{"compound": "Li2B2S5", "space_group": "Cmcm", "method": "hybrid DFT (HSE06)", "computed minimum direct band gap [eV]": 3.52}